Calculated properties

[r²SCAN] Mg substituted at the Ti position in non-crystalline Ti38B25N37, site-averaged (remark: not checked against measurements; a learned potential made the glass): E_f of the substitutional defect relative to bulk Mg and bulk Ti = 1.48 eV